First-principles data

formula; system; theory; remark; log10 of the first-order rate constant for reaction of the adsorbed species, in s⁻¹, at 250 °C
a-Si3N4 surface bearing 4.3 NH2 groups and 4.3 NH groups per nm²; "reaction [C2H2N3]* + Ru(EtCp)2 → EtCp* + [C2H2N3]Ru(EtCp) (Ru(EtCp)2 = bis(ethylcyclopentadienyl)ruthenium) at a full inhibitor layer of 1,2,4-triazole (bound by triazole + NH2* → C2H2N3* + NH3; 3.4 per nm²), cell footprint 1.16 nm², gas pressure set to 10 Pa"; transition-state theory on optB88-vdW//r2SCAN+rVV10; "not checked against measurements; from a constrained structure, not a true saddle; its edge-sharing tetrahedra may be unusually reactive; one patch of a glass that a learned potential made; the slab has a lower form; with estimated vibrations"; -32.1
clean Ru(0001); "reaction HfCp(NMe2)3 → Hf(C5H5)(NMe2)2* + NMe2* (HfCp(NMe2)3 = (cyclopentadienyl)tris(dimethylamido)hafnium) at a full inhibitor layer of acetic acid (bound by AcOH → C2H3O2* + ½ H2; 7.6 per nm²), cell footprint 1.57 nm², gas pressure set to 10 Pa"; transition-state theory on optB88-vdW//r2SCAN+rVV10; "not checked against measurements; a structure isn't fully relaxed; a surface atom is drawn up, over an unknown barrier; from a constrained structure, not a true saddle; with estimated vibrations"; -57.9
amorphous HfO2 with 6.7 OH per nm²; "reaction O-H* + Ru(tmm)(CO)3 → O-Ru(CO)3(tmm·H)* (Ru(tmm)(CO)3 = tricarbonyl(trimethylenemethane)ruthenium) at a full inhibitor layer of ethanol (bound by EtOH + OH* → C2H5O* + H2O; 5.9 per nm²), less one molecule per cell,, 1.19 nm² cell, gas at 10 Pa"; transition-state theory on optB88-vdW//r2SCAN+rVV10; "not checked against measurements; from a constrained structure, not a true saddle; one patch of a glass that a learned potential made; with estimated vibrations"; -10.3
a-SiO2 with an OH site density of 4.1 sites/nm²; "reaction O-H* + Hf(MeCp)2Me(OMe) → O-Hf(MeCp)2(OMe)* + CH4 (Hf(MeCp)2Me(OMe) = methoxo(methyl)bis(methylcyclopentadienyl)hafnium) at a full inhibitor layer of (dimethylamino)trimethylsilane (bound by SiMe3(NMe2) + H* → SiC3H9* + C2H7N; 2.8 per nm²), less one molecule per cell,, cell footprint 1.45 nm², gas pressure set to 10 Pa"; transition-state theory on ωB97M-V//r2SCAN+rVV10; "not checked against measurements; one patch of a glass that a learned potential made; the slab has a lower form; with estimated vibrations"; -1.4
a-Al2O3 with an OH site density of 7.2 sites/nm²; "reaction O-H* + AlMe2(OiPr) → O-AlMe2* + iPrOH (AlMe2(OiPr) = isopropoxodimethylaluminium) at a full inhibitor layer of bis(dimethylamino)dimethylsilane (bound by SiMe2(NMe2)2 + H* → SiC4H12N* + C2H7N; 1.8 per nm²), less one molecule per cell,, cell footprint 1.11 nm², gas pressure set to 10 Pa"; transition-state theory on ωB97M-V//r2SCAN+rVV10; "not checked against measurements; one patch of a glass that a learned potential made; the slab has a lower form; with estimated vibrations"; 4.9
bare W(110); "reaction [C4H7O]* + Ru(tmm)(CO)3 → [C4H7O]Ru(tmm)(CO)2* + CO (Ru(tmm)(CO)3 = tricarbonyl(trimethylenemethane)ruthenium) at a full inhibitor layer of butanal (bound by butanal → C4H7O* + ½ H2; 4.0 per nm²), 1.48 nm² cell, gas at 10 Pa"; transition-state theory on optB88-vdW//r2SCAN+rVV10; "not checked against measurements; from a constrained structure, not a true saddle; with estimated vibrations"; -17.7